crystal, space group, case, functional, remark, result
OH on S's site in free-standing monolayer GeS (puckered), -, -, rev-vdW-DF2, -, stable defect charge q (EF = midgap) 0.00 e
yttrium substituting for hafnium near the interface of amorphous HfO₂ on amorphous SiO₂, -, "distance to interface 2 = 0.1 Å, in a-HfO₂, O coordination number 7", HISS, one site in one model; shallow levels aren't counted, stable charge state across the a-HfO₂ band gap -1 e
amorphous indium gallium zinc oxide with an atomic ratio of In:Ga:Zn = 3:2:1, -, "O atom (neighbours Ga at 1.85 Å (which has 4 O), Ga at 1.90 Å (3 O), Zn at 1.91 Å (3 O); 2.63 Å from the defect) at an O vacancy with one H 3.4 Å away (charge 0; as H on metal; the missing O was bonded to 1 Ga and 3 Zn; the metals nearest to the vacant site are Zn at 1.7 Å, Ga at 1.8 Å, Zn at 2.0 Å, In at 3.2 Å and Ga at 3.5 Å)", LAK on r2SCAN geometries, a learned potential made the glass; this form is never the stable one in HSE06, s-channel spin population in the atom's projector augmented-wave sphere 0.005 electrons; l = 1 projected spin population in the atom's PAW augmentation sphere 0.061 electrons
CF₂(ads) on bare α-phase Al₂O₃(11̄02), -, "molecular adsorption, coverage 0.82 nm⁻²", r2SCAN+rVV10, "at best metastable, as a reacted form is lower in r2SCAN+rVV10; a bond of the surface opens", slab deformation energy 2.19 eV; deformation energy of the adsorbate 0.18 eV; adsorbate-surface interaction energy relative to the deformed fragments -3.80 eV; nonlocal correlation contribution to the adsorption energy (dispersion) -0.17 eV; change in zero-point energy upon adsorption 0.11 eV; top harmonic vibrational wavenumber of the adsorbate 1181 cm^-1
m-ZrO₂, -, "F_O–Y_Zr center, charge +1, spin 1/2, on the O site with 3 Zr at a mean 2.09 Å, about C1 symmetry, nucleus: O with 3 Zr at 2.07 to 2.18 Å, 2.59 Å from the atom with the most spin", r2SCAN on HSE06 geometries, -, nuclear quadrupole coupling constant of ¹⁷O -2.46 MHz; Voronoi spin population of the atom 0.150 electrons
Mg-doped monoclinic HfO₂ (P21/c) with Mg on 6.25% of cation sites and charge-compensating vacancies on 3.12% of O sites, -, "lattice-matched to the polar phase's (001) plane under -2% biaxial strain, own minimum-energy orientation, cation disorder from a single Hf₃₀Mg₂O₆₂ SQS", DFT (r2SCAN), not checked against measurements, "average clamped static dielectric constant 16.2; clamped out-of-plane static dielectric constant with the long axis normal to the film and the 2-fold axis in-plane 14.5; average ion-clamped dielectric constant ε∞ 4.44; lowest eigenvalue of the clamped static dielectric tensor 14.2; median principal value of the static relative permittivity tensor, constant strain 17.0; greatest principal value of the static relative permittivity tensor at zero strain change 17.2"
zinc-blende InP, F4̄3m, "C_In, 1×10²⁰ cm⁻³ defects in the -1 charge state, C displaced from the lattice site on relaxation, without phonon–carrier scattering", HSE06 (partly with r2SCAN force constants) + T-matrix and Boltzmann transport, "the same calculation in r2SCAN missed its lab check on dopants that give free carriers; the defect's scattering is probably a little low; rough, as its electronic state depends on the k-points", defect contribution to the mean phonon scattering rate at 0.5 THz 0.097 ns⁻¹; defect contribution to the mean phonon scattering rate at 1 THz 2.5 ns⁻¹; defect contribution to the mean phonon scattering rate at 1.5 THz 35 ns⁻¹; defect contribution to the mean phonon scattering rate at 2 THz 72 ns⁻¹; defect contribution to the mean phonon scattering rate at 3 THz 100 ns⁻¹
amorphous indium gallium zinc oxide with an atomic ratio of In:Ga:Zn = 2:3:1, -, "O atom (of a hydroxyl; neighbours Ga at 1.86 Å (which has 4 O), In at 2.11 Å (6 O); H at 1.023 Å; 1.02 Å from the defect) at interstitial H (charge +1; as a hydroxyl; nearest metals Ga at 2.3 Å, In at 2.6 Å, In at 2.7 Å, In at 2.9 Å and In at 2.9 Å)", HSE06 on r2SCAN geometries, such values missed their lab check; a learned potential made the glass, C_Q(¹⁷O) 6.21 MHz; asymmetry ηQ of the quadrupole coupling tensor 0.17